Computed values

1. alpha-HfW2O8, (110) facet, top layer O (out of Hf2W2O5), then O, W, O, O, 2 O, O, Hf2W2O4 (out of Hf2W2O5) and O, from the bulk band edges: r2SCAN ionization energy 9.2 eV
2. Cu2CdSnTe3S (space group Cm), (11-1) facet, top layer half a layer of Cd, then S, from the bulk band edges: r2SCAN+rVV10 ionization energy 5.2 eV
3. Sc11Nb3O24 (space group P1), niobium on the scandium site, site 1a at 0.18 0.36 0.88: r2SCAN with HSE06 band edges (remark: further charges may be stable) emission width at 300 K (hole capture at charge +1) 0.59 eV
4. ordered Cd0.2Zn0.8Se (space group I-4m2), hole trapped by its own lattice distortion: r2SCAN (remark: no self-trapped carrier was found) trapping energy 0.00 eV
5. AlVO4 (space group C2/m), (001) facet, top layer 2 O, then Al, from the bulk band edges: HSE06 ionization energy 8.3 eV
6. Ge7Si25 (space group P1), (-212) surface, ending in Ge2Si14 over Ge5Si11, from the bulk band edges: r2SCAN electron affinity 4.3 eV
7. fluorite-type CoSi2, migration of the fluorine interstitial: r2SCAN (remark: The final single points moved r2SCAN's barrier by -0.30 eV, so it depends on the k-points, or on which electronic state a run finds) migration barrier (in all three dimensions) 1.54 eV
8. La4Pd10In21 (space group C2/m), (001) facet, top layer half a layer of In, then In: r2SCAN surface energy 1.0 J/m2
9. GdYCBr2 (space group P3m1): r2SCAN+rVV10 exfoliation energy 14.9 meV/Å², exfoliation energy 37 meV/atom, exfoliation energy from a better stacking 15.2 meV/Å², layer step in vacuum level 0.18 eV
10. Ca5Si2N6 (space group C2/m), silicon vacancy, site 4i at 0.33 0 0.43, in the growth that favours it most: r2SCAN with HSE06 band edges formation energy with Fermi level at valence band top (charge +4) 1.52 eV, formation energy with Fermi level at valence band top (charge +2) 1.05 eV, formation energy with Fermi level at valence band top (charge +1) 2.53 eV, formation energy with Fermi level at valence band top (charge -1) 5.94 eV, formation energy with Fermi level at valence band top (charge -2) 7.90 eV, formation energy with Fermi level at valence band top (charge -3) 9.23 eV
11. MgInAlTe4 (space group I-4), substitutional nitrogen impurity at the tellurium site: HSE06 (remark: further charges may be stable) transition level above valence band (0/-1) 0.33 eV, transition level below conduction band (0/-1) 1.85 eV
12. YCrO4F (space group C2/m), (110) facet, top layer half a layer of O, then half a layer of O and Cr, from the bulk band edges: r2SCAN ionization energy 8.6 eV
13. BaLaAgSe2S (space group Cmcm), selenium on the sulfur site, in the growth that favours it most: r2SCAN+rVV10 with HSE06 band edges formation energy with Fermi level at valence band top (charge 0) -0.02 eV
14. BaMg2Ti2O7 (space group Imm2), (110) facet, top layer half a layer of O, then Ba and, on the other side, top layer half a layer of O, then MgO: r2SCAN mean surface energy 1.05 J/m², mean tensile surface stress averaged over directions 2.2 N/m
15. BaTi2O5 (space group Pnma), substitutional niobium impurity at the titanium site, site 4c at 0.27 0.25 0.9: HSE06 transition level above valence band (+1/0) 3.93 eV, transition level below conduction band (+1/0) 0.60 eV, transition level above valence band (0/-1) 4.44 eV, transition level below conduction band (0/-1) 0.09 eV
16. DyBi2O4I (space group P4/mmm), bismuth vacancy, in the growth that favours it most: r2SCAN with HSE06 band edges (remark: further charges may be stable) formation energy with Fermi level at valence band top (charge +3) 4.36 eV, formation energy with Fermi level at valence band top (charge +1) 4.02 eV, formation energy with Fermi level at valence band top (charge 0) 4.54 eV, formation energy with Fermi level at valence band top (charge -1) 5.45 eV, formation energy with Fermi level at valence band top (charge -2) 5.53 eV, formation energy with Fermi level at valence band top (charge -3) 6.05 eV